First-principles data

LiCaGe2 [Pnma] by PBEsol -> transport spin polarization (negative if minority spins dominate) 0.0 %, plasma frequency ratio (largest/intermediate) 1.5
Sr3Ge2N2 [P21/m, No. 11] by r2SCAN -> net spin moment 0.00 μB/atom